At the hybrid DFT (HSE06) level, amorphous indium gallium oxide (2:1 In:Ga) with one O replaced by N (site-averaged (n = 5), defect anion environment 2 In + 2 Ga, EF at the conduction band minimum, reference states ½N2 and ½O2) (remark: a learned potential made the glass; not checked against measurements, and a related check on crystals missed) shows an E_form, charge state -1 of 4.06 eV.
According to optB88-vdW//rev-vdW-DF2, CH3C(C)CH(ads) on Mo3Si(110) with Si termination (remark: the same calculation in rev-vdW-DF2 missed its lab check) has a formation energy relative to CH4(g) and H2(g) of 3.58 eV.
According to DD-PBE0, F_i defect in amorphous In-Zn oxide, cation ratio In:Zn = 5:1 (fluoride site at q = -1, bond lengths F–Zn 2.01 Å and F–In 2.14 Å, EF at the CBM, referenced to ½F2) (remark: a learned potential made the glass; not checked against measurements; one site in one model) has an E_form, charge state -1 of -2.74 eV.
According to hybrid DFT (HSE06), an O vacancy holding one H in amorphous In-Ga-Zn oxide (In:Ga:Zn = 2:1:1) (mean over 3 sites with 1 In + 1 Ga + 1 Zn around the site, Fermi level at the conduction band minimum, against ½O2 and ½H2) (remark: a learned potential made the glass; not checked against measurements) has an E_form, charge state +1 of 2.85 eV.
According to HISS, amorphous indium gallium oxide (1:1 In:Ga) with one O replaced by Cl (O site originally coordinated by two Ga (1.84, 1.86 Å) and one In (2.08 Å), Fermi level at the CBM, referenced to ½Cl2 and ½O2) (remark: a learned potential made the glass; not checked against measurements; one site in one model; includes a lasting rearrangement of the glass) has an E_form, charge state +1 of 2.14 eV.
At the r2SCAN+rVV10//rev-vdW-DF2 level, the cyclo[C(CH)CHCHCHCH] surface species on iridium (211) (remark: the same calculation in rev-vdW-DF2 missed its lab check) shows a formation energy relative to CH4(g) and H2(g) of 5.21 eV.
According to r2SCAN+rVV10//rev-vdW-DF2, SiCH3 on the Ni/Si-terminated (111) surface of NiSi (remark: the same calculation in rev-vdW-DF2 missed its lab check) has a formation energy E_f with respect to gaseous CH4, SiH4 and H2 of -1.04 eV.
At the DD-PBE0 level, one added water molecule (whole or as two hydroxyls) in amorphous In-Zn oxide (In:Zn = 1:2) (at a site beside a void where it rests at charge 0 as two hydroxyls, with O bonded to In at 2.12 Å, In at 2.20 Å, and O bonded to Zn at 1.99 Å, In at 2.25 Å, In at 2.33 Å, Fermi level at the conduction band minimum, against water vapour) (remark: a learned potential made the glass; not checked against measurements, and a related check on crystals missed; without dispersion; one site in one model) shows an E_form, charge state 0 of -0.33 eV.
At the HISS level, a substitutional nitrogen impurity (N_O) in amorphous In2O3 (fourfold oxygen site, In–O bonds of 2.06, 2.08, 2.19 and 2.24 Å before substitution, εF at the CBM, ½N2 and ½O2 as references) (remark: a learned potential made the glass; not checked against measurements, and a related check on crystals missed; a single hole may be bound too weakly; one site in one model) shows an E_form, charge state 0 of 5.37 eV.
According to optB88-vdW//rev-vdW-DF2, atomic O adsorbed on Mo(110) precovered with 2.3 (Cp) per nm² (1.75 nm² cell) (remark: the same calculation in rev-vdW-DF2 missed its lab check on clean surfaces) has a formation energy relative to H2O(g) and H2(g) of -1.99 eV.
At the DD-PBE0 level, one added water molecule (whole or as two hydroxyls) in amorphous In-Ga-Zn oxide (In:Ga:Zn = 2:1:3) (at a site beside a void where it rests at charge 0 as two hydroxyls, with O bonded to Zn at 2.01 Å, In at 2.18 Å, In at 2.30 Å, and O bonded to Zn at 1.92 Å, In at 2.13 Å, Fermi level at the conduction band minimum, against water vapour) (remark: a learned potential made the glass; not checked against measurements, and a related check on crystals missed; without dispersion; one site in one model) shows an E_form, charge state 0 of -0.85 eV.
At the HSE06 (relaxed in HSE06) level, one added water molecule (whole or as two hydroxyls) in amorphous In-Ga-Zn oxide (In:Ga:Zn = 5:1:3) (at a site beside a void where it rests at charge 0 as two hydroxyls, with O bonded to In at 2.11 Å, Zn at 2.12 Å, In at 2.28 Å, and O bonded to Zn at 2.13 Å, In at 2.28 Å, Zn at 2.37 Å, Zn at 2.50 Å, Fermi level at the conduction band minimum, against water vapour) (remark: a learned potential made the glass; not checked against measurements, and a related check on crystals missed; without dispersion; one site in one model) shows an E_form, charge state 0 of -1.36 eV.
At the RPBE//rev-vdW-DF2 level, Ti(N(CH3)2)3Cp adsorbed on N/Ti-terminated TiN(100) (remark: the same calculation in rev-vdW-DF2 missed its lab check) shows a formation energy relative to gas-phase Ti(N(CH3)2)3Cp of 0.73 eV and a formation energy relative to Ti(s), CH4(g), NH3(g) and H2(g) of 12.55 eV.
At the r2SCAN+rVV10//rev-vdW-DF2 level, CN(ads) on NbSi2(10-12) with Si termination (remark: the same calculation in rev-vdW-DF2 missed its lab check) shows a formation energy E_f with respect to gaseous CH4, NH3 and H2 of 2.22 eV.
At the r2SCAN+rVV10//rev-vdW-DF2 level, CHCHCHCHCHC adsorbed on Al-terminated γ-TiAl(110) (remark: the same calculation in rev-vdW-DF2 missed its lab check; the slab's lower magnetic state isn't used) shows a formation energy relative to CH4(g) and H2(g) of 7.12 eV.
According to DFT (r2SCAN), an O vacancy near the interface of amorphous HfO2 on amorphous Al2O3 (3.1 Å into the amorphous Al2O3 from interface 2, at a site bonded to 3 Al, Fermi level at the VBM of amorphous HfO2, against O2 molecules) (remark: one site in one model; not checked against measurements) has an E_form(q = +1) of 3.58 eV and an E_form(q = 0) of 6.48 eV.
At the rev-vdW-DF2 level, iPr-amd adsorbed on Co/Si-terminated CoSi(100) (iPr-amd: N,N'-diisopropylacetamidinate) (remark: this method missed its lab check) shows a formation energy E_f with respect to gaseous CH4, NH3 and H2 of 4.66 eV.
According to HISS, an interstitially incorporated O2 molecule in amorphous InGaZnO4 prepared by melt quenching at 270 K/ps (cavity-adjacent site, triplet η¹-O2 when q = 0, terminal O not metal-coordinated, bound O at r(In–O) = 2.59 Å, EC − EF = 0, relative to O2(g)) (remark: a learned potential made the glass; not checked against measurements, and a related check on crystals missed; without dispersion; one site in one model) has an E_form, charge state 0 of 0.72 eV, an E_form, charge state -1 of -0.80 eV and an E_form, charge state -2 of -1.26 eV.
According to HISS, F_O in amorphous In-Ga-Zn-O (In:Ga:Zn = 1:3:6) (relative to half a molecule each of F2 and O2, electron chemical potential at the CBM, O site with original nearest neighbours Ga at 1.87, 1.95 Å and Zn at 1.99, 2.33 Å) (remark: a learned potential made the glass; not checked against measurements; one site in one model) has an E_form, charge state +1 of 0.08 eV and an E_form, charge state -1 of 0.43 eV.
At the hybrid DFT (HSE06) level, F on O's site in amorphous In-Ga-Zn oxide (In:Ga:Zn = 3:1:1) (at an O site originally bonded to In at 2.12 Å, In at 2.24 Å, In at 2.34 Å, In at 2.37 Å, Fermi level at the conduction band minimum, against ½F2 and ½O2) (remark: a learned potential made the glass; not checked against measurements; one site in one model; a lower form of another sort isn't counted) shows an E_form, charge state +1 of -1.34 eV.
At the RPBE//rev-vdW-DF2 level, W(CH3)2 adsorbed on the Si-terminated (112) surface of tetragonal WSi2 (remark: the same calculation in rev-vdW-DF2 missed its lab check; some starts fell apart, so it may be short-lived) shows a formation energy E_f with respect to solid tungsten and gaseous CH4 and H2 of 1.72 eV.
At the r2SCAN+rVV10//rev-vdW-DF2 level, Ni(CH3CH(CH3)NCHCNCH(CH3)CH3) adspecies on the Si-terminated (111) surface of NiSi2 (remark: the same calculation in rev-vdW-DF2 missed its lab check) shows a formation energy relative to Ni(s), CH4(g), NH3(g) and H2(g) of 7.36 eV.
According to r2SCAN+rVV10//rev-vdW-DF2, adsorbed CH2COH on Ni(111) (remark: the same calculation in rev-vdW-DF2 missed its lab check) has a formation energy E_f with respect to gaseous CH4, H2O and H2 of 2.54 eV.
According to r2SCAN+rVV10//rev-vdW-DF2, EtCp adsorbed on Al-terminated RuAl(100) (remark: the same calculation in rev-vdW-DF2 missed its lab check) has a formation energy relative to CH4(g) and H2(g) of 6.75 eV.
At the RPBE//rev-vdW-DF2 level, Ru(CO)2 adsorbed on Ru(0001) already carrying 11.8 O adatoms per square nanometre (1.02 nm² surface supercell) (remark: the same calculation in rev-vdW-DF2 missed its lab check on clean surfaces) shows a formation energy relative to Ru(s), CH4(g), H2O(g) and H2(g) of 4.81 eV and a shift in adsorption energy vs. the clean surface (positive if weaker) of 0.98 eV.
According to rev-vdW-DF2, Rh(CH2CHCH)(CO)2 adsorbed on Rh(111) already carrying 9.9 O adatoms per square nanometre (1.01 nm² surface supercell) (remark: this method missed its lab check on clean surfaces; the layer rearranges into a higher form than its reference, and a lower one may exist; the search may have missed a lower arrangement of the layer) has a formation energy relative to Rh(s), CH4(g), H2O(g) and H2(g) of 7.25 eV.
According to optB88-vdW//rev-vdW-DF2, Ta(CH3)2Cl2 adsorbed on Si-terminated TaSi2(10-12) (remark: the same calculation in rev-vdW-DF2 missed its lab check; the surface itself rearranges; some starts fell apart, so it may be short-lived) has a formation energy relative to Ta(s), CH4(g), HCl(g) and H2(g) of -1.37 eV.
At the HISS level, a C vacancy near the SiO2/4H-SiC interface, with SiO2 on both polar faces (1.3 Å into the 4H-SiC from interface 1, the Si face, (0001), of 4H-SiC against SiO2, at a site bonded to 4 Si, Fermi level at the VBM of 4H-SiC, against graphite) (remark: one site in one model; not checked against measurements) shows an E_form(q = -1) of 8.37 eV and an E_form(q = -2) of 11.46 eV.
According to DFT (r2SCAN), a substitutional fluorine impurity (F_O) in amorphous Ga2O3 (fourfold oxygen site, Ga–O bonds of 1.86, 1.94, 2.05 and 2.08 Å before substitution, εF at the CBM, ½F2 and ½O2 as references) (remark: a learned potential made the glass; not checked against measurements; one site in one model; the ion has left its site, so it's more like an interstitial near a neutral vacancy) has an E_form, charge state -1 of 0.53 eV.
According to RPBE//rev-vdW-DF2, CHCHCHCHCHCHCHCH adsorbed on Cu(111) (remark: the same calculation in rev-vdW-DF2 missed its lab check) has a formation energy relative to CH4(g) and H2(g) of 12.92 eV.
According to rev-vdW-DF2, cyclo[CH2CH2CH2CH2CH]* on Si-terminated IrSi(011) (lattice axes b < a < c) (remark: this method missed its lab check) has a formation energy relative to CH4(g) and H2(g) of 2.87 eV.
According to optB88-vdW//rev-vdW-DF2, Rh(PF3)3 on the Al/Rh-terminated (110) surface of RhAl (remark: the same calculation in rev-vdW-DF2 missed its lab check) has a formation energy relative to Rh(s), HF(g), PH3(g) and H2(g) of -8.22 eV.